Calculated properties

* Si(100)-(2×1), with one H on each dimer atom, surface Si atom (bonded to H and 2 Si, and to N of the adsorbate; 0.1 Å above the adsorbate-free surface's top heavy atom) beside reacted Co(CO)3(NO) (inserted into a surface Si-Si bond), coverage 0.85 per nm²: r2SCAN on r2SCAN+rVV10 geometries (remark: other products may be lower) Bader charge on Si in the ground state 1.36 e, net Bader charge of the core-ionized silicon atom, core-hole charge included 0.38 e
* SiOCH, modeled as methylated amorphous SiO2 with 2.8 Si-CH3 and 1.4 OH per nm², reaction O-H* + Ta(NtBu)(NMe2)3 → O-Ta(NHtBu)(NMe2)3* (Ta(NtBu)(NMe2)3 = (tert-butylimido)tris(dimethylamido)tantalum), cell footprint 1.45 nm²: ωB97M-V//r2SCAN+rVV10 (remark: not checked against measurements; one patch of a glass that a learned potential made; the slab may have a lower form) reaction energy from the separated reactants to the adsorbed products -2.13 eV
* cubic B1 N1 (F-43m), intrinsic-type stacking fault on the (111) plane, stretched by 3% perpendicular to the plane, with the work term for that constant stress included, periodic images 49 Å apart: HSE06 on r2SCAN geometries (remark: not checked against measurements) theoretical Eg without the fault 5.712 eV
* HfF4(100) with a single extra HfF4 formula unit, reaction Hf(hfac)2* + 2 F* → HfF2(hfac)2(g) at the added Hf atom (originally bonded to 6 F), simulation cell with a 1.52 nm² cross-section parallel to the surface: rev-vdW-DF2//r2SCAN+rVV10 (remark: not checked against measurements) energy cost of releasing the etch product from the surface into the gas phase 1.99 eV
* indium zinc oxide (amorphous, 1 In per 3 Zn), Zn atom (bonded to 4 O at 1.88 to 2.10 Å), quenched sample no. 3, free of defects: r²SCAN (remark: such values missed their lab check; a learned potential made the glass) ⁶⁷Zn quadrupolar coupling constant C_Q -24.9 MHz, asymmetry parameter η of the electric field gradient tensor 0.49
* beta-Si3N4, nearest-neighbor C_N–P_Si pair, global-minimum configuration found for each charge state: HSE06 (remark: the pair may not be bound; not checked against measurements) CTL (0/-2) referenced to the valence band edge, cell volume changed hydrostatically by -1.5% 4.872 eV, CTL (0/-2) referenced to the valence band edge, cell volume changed hydrostatically by +1.5% 4.733 eV, thermodynamic transition level ε(0/-2) relative to the valence band maximum under -2% biaxial strain in the (001) plane 4.996 eV, thermodynamic transition level ε(0/-2) relative to the valence band maximum under +2% biaxial strain in the (001) plane 4.554 eV, CTL (0/-2) from the valence band edge at -1% strain, [100] uniaxial loading, most favourable orientation 4.810 eV, CTL (0/-2) from the valence band edge at +1% strain, [100] uniaxial loading, most favourable orientation 4.759 eV
* antipolar Pbca polymorph of ZrO2 co-substituted with aluminum (3.12% of metal sites) and scandium (3.12% of metal sites) and compensated by oxygen vacancies (1.56% of oxygen sites), zero stress, one Zr30AlScO63 special quasirandom structure (SQS): PBEsol (remark: not checked against measurements) relative energy with respect to the ferroelectric Pca2_1 phase -6.6 meV per formula unit
* gas-phase EI fragmentation pathway IrO(OH) + e⁻ → [IrO]⁺ + OH + 2e⁻: B2GP-PLYP-D3(BJ)//ωB97X-D3(BJ) (remark: not checked against measurements) 0 K thermochemical threshold energy 14.13 eV
* the reaction CH3CH2C* → CH3CHC* + H* on Sc/Si-terminated ScSi(010) (axes c < a < b): harmonic transition-state theory on r2SCAN+rVV10//rev-vdW-DF2 (remark: the same calculation in rev-vdW-DF2 missed its lab check on barriers; the program warned about an electronic state) log₁₀ of the forward rate constant kf (s⁻¹) at 200 °C 7.1, log₁₀ of the forward rate constant kf (s⁻¹) at 300 °C 8.1, log₁₀ of the forward rate constant kf (s⁻¹) at 400 °C 8.9
* tetragonal (P42/nmc) ZrO2 doped with Ge on 3.12% of the cation sites, plus uncompensated vacancies on 1.56% of the O sites, zero stress, one Zr31GeO63 special quasirandom structure (SQS): PBEsol (remark: not checked against measurements) smallest pseudocubic lattice constant 5.069 Å, intermediate pseudocubic lattice constant 5.069 Å, long-axis lattice parameter of the pseudocubic cell 5.172 Å
* HfO2 (Pca21), interstitial O, charge -1, spin 1/2, about C1 symmetry, nucleus: O with 1 O at 2.00 Å and 3 Hf at 2.06 to 2.32 Å, part of the defect, 2.0 Å from the atom with the most spin: HSE06 (remark: this charge is never the stable one; the electron may be partly the host's own) Fermi contact hyperfine coupling a_iso of ¹⁷O -86.5 MHz, ¹⁷O axial hyperfine parameter b with A∥ = a + 2b -61.0 MHz, ¹⁷O NQCC -6.32 MHz, ηQ 0.48, Voronoi atomic spin population ρ 0.370 electrons, s-projected spin magnetization within the atom's PAW sphere 0.013 electrons
* P6_3mc ZnO, (0001) film, +1% biaxial strain, lowest-barrier unconstrained switching path found, 48 f.u.: LDA (remark: not checked against measurements) transition-state energy for polarization switching, relative to the initial polar state 64.1 meV per formula unit
* gas-phase reaction MoO2Br2 + SiH3NHSiH3 → MoO(N(SiH3)2)(OH)Br2, second reactant: a molecular model of an imide bridge; surface modeled: silicon nitride: CCSD(T)//ωB97X-D3(BJ) (remark: not checked against measurements; its basis overbinds saddles with such heavy atoms, so the barrier is probably too low) ΔH‡ (298 K, singlet path, vs. separated reactants) 100.2 kJ mol⁻¹
* reaction Al(C2H5)2(Cp)* → Al(C2H5)2* + (Cp)* on Al-terminated θ-CuAl2(001): rev-vdW-DF2 (remark: this method missed its lab check) activation energy from the adsorbed reactant 0.25 eV, saddle-point energy with respect to the gaseous reactant -0.91 eV
* clean Ge(001)-2×1, reaction C2H4(g) → C2H4* (addition to dangling bonds; one C atom bonds to each site) at the two atoms of one dimer (bare Ge and bare Ge), 2.56 nm² cell: r2SCAN+rVV10 (remark: not checked against measurements) precursor-state adsorption energy before reaction (negative = bound) -0.74 eV, reaction energy relative to the separated reactants -1.42 eV
* dissociation of Ta(NH)I4* into Ta(NH)I3* and I* on N-terminated ε-TaN(10-11): harmonic transition-state theory on RPBE//rev-vdW-DF2 (remark: a reactant or product has no intact minimum) log₁₀ of the forward rate constant kf (s⁻¹) at 200 °C 12.0, log₁₀ of the forward rate constant kf (s⁻¹) at 300 °C 12.1, log₁₀ of the forward rate constant kf (s⁻¹) at 400 °C 12.1
* cubic Al1 Ru1 (Pm-3m), self-supporting film (orientation (100), thickness 1.04 nm), ordered array of 5.6 fluorine adatoms per nm² on the upper face of 7 atomic layers ending in aluminum on both sides: RPBE on rescaled r2SCAN geometries (remark: not checked against measurements) E_ads per F atom (vs. ½ F2, negative = exothermic, ZPE excluded) -4.34 eV
* amorphous Al2O3 with 7.2 OH per nm², reaction C4H10O3P* + H2 → BuPO3H2 + H* at a full inhibitor layer of butylphosphonic acid (bound by BuPO3H2 + OH* → PC4H10O3* + H2O; 5.4 per nm²), 1.11 nm² cell, gas at 10 Pa: transition-state theory on ωB97M-V//r2SCAN+rVV10 (remark: r2SCAN+rVV10 missed its lab check on layers' densities and losses; a higher saddle may lie on the way; one patch of a glass that a learned potential made; other bonds change too; the loss may only thin the layer; the reference surface relaxed to a lower form; the slab has a lower form) log10 of the net rate per site in s⁻¹ at 150 °C, ignoring competing reactions -22.3, log10 of the net rate per site in s⁻¹ at 250 °C, ignoring competing reactions -16.6, log10 of the net rate per site in s⁻¹ at 350 °C, ignoring competing reactions -13.4, log10 of the net rate per site in s⁻¹ at 450 °C, ignoring competing reactions -11.2
* layered hexagonal (held flat) AlN with Lu on 50% of the cation sites, stress-free, one quasi-random Al24Lu24N48 cell: r2SCAN+rVV10 (remark: the same calculation in HSE06 missed its lab check) theoretical band gap (counting any defect levels) 1.39 eV
* Cu2TiAl (Fm-3m): PBEsol (remark: not checked against measurements) spin-summed Fermi surface area 26.9 Å⁻², mean Fermi velocity vF 5.20 ×10⁵ m/s, Fermi-level DOS per atom 0.427 states/(eV atom)
* dissociation of adsorbed CH3OH into adsorbed CH2OH and H on the N/Ti-terminated TiN(100) surface: rev-vdW-DF2 (remark: this method missed its lab check) activation energy from the adsorbed reactant 1.54 eV, saddle-point energy with respect to the gaseous reactant 0.81 eV
* the aqueous cleavage of the Si-O bond of SiF3-OSi(OH)3 (a cluster model of SiO2) by HF with H3PO4, 3 further explicit waters, etchant at 1 mol/L, its parts already together, associative path: LC-ωPBE-D3(BJ)/SMD//B3LYP-D4 (remark: this method missed its lab check) G(INT4, adduct) − G(separated reactants) at 25 °C 26.3 kJ mol⁻¹, free energy of TS5 (Si-O bond breaking) at 25 °C with respect to the separated reactants 35.5 kJ mol⁻¹, relative Gibbs energy of the post-reaction complex (25 °C, separated reactants as zero) 17.6 kJ mol⁻¹
* layered hexagonal GaN alloyed with Lu (16.7% of the cation sublattice), flat layers imposed, lattice-matched in plane to wurtzite (0001), biaxially strained by +1%, one SQS supercell (Ga40Lu8N48): PBEsol (remark: not checked against measurements) relative energy with respect to the wurtzite film 383.1 meV per formula unit
* monoclinic Ga1 In1 O4 Zn1 (P2/m), point defect O_i, chemically ordered cations, lowest-energy relaxed structure in each charge state: r²SCAN (remark: one charge would lose its carrier to a band; not checked against measurements) (+1/0) defect level above the top of the valence band -0.14 eV, ∂(ε(+1/0) − E_VBM)/∂P -20 meV/GPa, pressure coefficient of the (+1/0) transition level relative to the conduction band, as depth below the CBM 40 meV/GPa